Calculated properties

| compound | case | theory | shortest central atom–ligand distance d(Ir–C) [Å] | maximum Ir–C distance (central atom to ligand) [Å] | r(Ir-P) [Å] | Cp(centroid)–Ir–P [°] |
|---|---|---|---|---|---|---|
| gaseous IrCp(PMe3)⁻ | doublet, anion of: (cyclopentadienyl)(trimethylphosphine)iridium | ωB97X-D3(BJ) | 2.270 | 2.330 | 2.134 | 151 |